hybrid DFT (HSE06) gives orthorhombic CoY3Si2 [#62] a computed Eg of 0.00 eV.
DFT (r2SCAN) predicts that monoclinic strontium hydroxide bromide (Sr(OH)Br) [#12] has a mh* (∥ b) of 1.4 m_e, a valence-band hole effective mass at an angle of 5° to a of 2.9 m_e and a mh* (5° from c*) of 10 m_e.
r2SCAN+rVV10 gives TiTe2 [R-3m] a Ti 3d contribution to N(EF) in states per eV per Ti atom of 0.95, a Te 5s contribution to N(EF) in states per eV per Te atom of 0.007 and a Te 5p contribution to N(EF) in states per eV per Te atom of 0.11.
r2SCAN+U+rVV10 predicts that trigonal WNaCsBr6 [#163] has a total magnetic moment per atom of 0.22 μB/atom.